Calculated properties

| crystal | case | theory | remark | Ir 5d share of the extra electron's orbital in the rearranged anion [%] | Ir 6s share of the extra electron's orbital in the rearranged anion [%] | root-mean-square radius of the extra electron's orbital in the rearranged anion [Å] |
|---|---|---|---|---|---|---|
| gaseous IrMeF | name: fluoro(methyl)iridium | ωB97M-V//ωB97X-D3(BJ) | a ground state's spin is unsure | 69 | 23 | 1.4 |